Computed values

HSE06 gives alpha-silver gallate a calculated bandgap of 2.1 eV. As measured, AgGaO2 (R-3m) has a band gap of 2.38 eV (α, delafossite). r2SCAN predicts that Zn2SnGeAs4 (I-4) has a volume per atom of 24 Å^3/atom. r2SCAN+rVV10 gives Sn2TiO4 (P-3m1) a reciprocal of the direction-averaged inverse hole effective mass of 1.469 m0. r2SCAN predicts that Ni<sub>3</sub>Sn (P6<sub>3</sub>/mmc) (uniaxial ε_[1-100] = +2.4%, ε<sub>⊥</sub> = 0) has a lowest Γ-point phonon frequency excluding acoustic modes (imaginary reported as negative) of 95.98 1/cm.